formula  space group  system  functional  remark  surface formation energy [J/m²]  measured
LiF  Fm-3m  (110) surface, 4.3 Å film  LDA (VWN)  doubtful: it includes the strain energy of another functional's geometry  1.06  LiF (Fm-3m): surface energy 0.34 J/m² (single crystal, solid-vapour)